Within r²SCAN + SOC, scheelite-type NH4TcO4 is found to have a valence spin splitting of 0.00 meV, a valence spin splitting coefficient α of 0.00 eV Å, a conduction spin splitting of 0.00 meV and a conduction spin splitting coefficient α of 0.00 eV Å. Al(NH3)2F3 (C2/m) was studied in r²SCAN + SOC, where its valence spin splitting equals 0.00 meV, its valence spin splitting coefficient α equals 0.00 eV Å, its conduction spin splitting equals 0.00 meV and its conduction spin splitting coefficient α equals 0.00 eV Å. orthorhombic tellurium trioxide (Pna2_1) was studied in r²SCAN + SOC, where its valence spin splitting equals 1 meV and its conduction spin splitting equals 0.00 meV. Within r²SCAN + SOC, monoclinic silver plumbite (C2/c) is found to have a valence spin splitting of 0.00 meV, a valence spin splitting coefficient α of 0.00 eV Å, a conduction spin splitting of 0.00 meV and a conduction spin splitting coefficient α of 0.00 eV Å.